First-principles data

ordered CdSe0.5Te0.5 in Pmm2, neutral vacancy on the cadmium sublattice (V_{Cd}) (site 5 of 6), 24-atom cell, from the pure elements by DFT-PBEsol (remark: doubtful) -> ΔE_f 2.48 eV
A15 niobium-germanium in Pm-3n, antimony replacing niobium (Sb_{Nb}), 1 in 24 by SevenNet-0 (machine-learned potential) -> ΔE_sub 0.85 eV
ordered Hf2.5Zr0.5PAs in Amm2 by DFT-r2SCAN -> electronic DOS in a window of about ±0.4 eV centered on the Fermi energy 0.485 states/eV per atom, E_mix (ref. Hf3PAs and Zr3PAs, both Cmcm) 6.681 meV per atom
BaAl2Ge2 in I4/mmm, Ga substituting for Ge, 1 in 10 by DFT-PBEsol -> ΔE_sub 0.27 eV
Cu2Ni3Sn2(010) surface in Cm, 9.7 Å film by DFT (LDA) -> work function 4.53 eV
N4Nb2WZr(11-20) surface in P3m1, 4.5 Å film by DFT-r2SCAN -> electronic DOS in a window of about ±0.2 eV centered on the Fermi energy 0.591 states/eV per atom
Pt2Ni in I4/mmm, (100) surface, 8.1 Å film by DFT-HSE06 -> work function 4.78 eV
CuGe6Y2 in Amm2 by DFT-PBEsol -> atomic volume 18.9 A^3/atom
Pb3Se2Sn2Te3(110) surface in C2/m, 8.3 Å film by DFT-PBEsol -> ionization potential 4.62 eV
IrAsTe in P21/c, (001) surface, 9.3 Å film by TM (remark: doubtful: it includes the strain energy of another functional's geometry) -> surface energy σ 1.11 J/m²
titanium monosulfide (TiS) in P6_3/mmc by r2SCAN+SOC -> electronic DOS in a window of about ±0.4 eV centered on the Fermi energy 0.608 states/eV per atom
CN2Nb3 in R32, tantalum replacing niobium (Ta_{Nb}) (site 1 of 2), 1 in 24 by DFT-HSE06 -> ΔE_sub 0.02 eV